First-principles data

BaO₄Br₂ (Ccce)
functional: r2SCAN+rVV10
remark: doubtful: it includes the strain energy of another functional's geometry
ΔE_f: -1.00 eV atom⁻¹

ordered NbW₀.₅Mo₀.₅ (F4̄3m)
functional: HSE
remark: doubtful: it includes the strain energy of another functional's geometry
ΔE_f: -0.08 eV atom⁻¹

La-Rh-Zn-In compound La₂Rh₄Zn₅In (Cmmm)
functional: SG4
remark: doubtful: it includes the strain energy of another functional's geometry
ΔE_f: -0.48 eV atom⁻¹

titanium vanadium carbide (TiV₂C₂) (R3̄m)
functional: optB86b-vdW
ΔE_f: -0.70 eV atom⁻¹

Sr₂ZnPBi (P2₁/m)
functional: GGA-PBEsol
ΔE_f: -0.83 eV atom⁻¹

ZrPt2Ag (I4/mmm)
functional: PET-OMat-S (machine-learned potential)
ΔE_f: -0.76 eV atom⁻¹

NaYSeTe (R3m)
functional: HSE
ΔE_f: -1.73 eV atom⁻¹

Pb3SeTe2 (Immm)
functional: PET-OMAD-S (machine-learned potential)
ΔE_f: -0.42 eV atom⁻¹